{"compound": "RbTlS4", "space_group": "P1, no. 1", "method": "r2SCAN+rVV10", "average Bader volume per Rb atom [Å³]": 27.5, "average Bader volume per Tl atom [Å³]": 32.8, "average Bader volume per S atom [Å³]": 27.6}
{"compound": "K4Mg3Cl10", "space_group": "I4/mmm, no. 139", "method": "r2SCAN+rVV10", "energy offset between the first and second valence bands [eV]": 0.00}
{"compound": "KAgUS3", "space_group": "Cmcm, no. 63", "method": "r2SCAN+rVV10", "closest Ag–S contact distance [angstrom]": 2.46, "closest U–S contact distance [angstrom]": 2.75, "closest K–S contact distance [angstrom]": 3.18}
{"compound": "SrLa2Sn9", "space_group": "P4/mmm", "method": "r2SCAN", "V/N [Å3/atom]": 27.9}